Within PBEsol on HSE06 geometries, the complex formed by interstitial N and a substitutional Ti impurity at the Hf site in monoclinic HfO$_{2}$ (space group P2$_{1}$/c) (charge 0, spin 1/2, about C1 symmetry, nucleus: Hf with 7 O at 2.05 to 2.54 Å and 1 N at 2.45 Å, 2.45 Å from the atom with the most spin) (remark: this charge is never the stable one) is found to have a Voronoi spin population of the atom of 0.024 electrons.
The complex formed by a substitutional vanadium impurity at the Si site and a substitutional F impurity at the C site in 4H-SiC (space group P6$_{3}$mc) (4H polytype, charge +3, spin 1/2, on the quasi-cubic site of C and the quasi-cubic site of Si, about C1 symmetry, nucleus: Si with 4 C at 1.85 to 1.95 Å and 1 V at 2.58 Å, 2.58 Å from the atom with the most spin) was studied in PBEsol on HSE06 geometries, where its Voronoi spin population of the atom equals 0.010 electrons.